Simulation summary

(001) tetragonal Al₂CoPt₂ surface (space group No. 139)
functional: r2SCAN
workfunction: 5.31 eV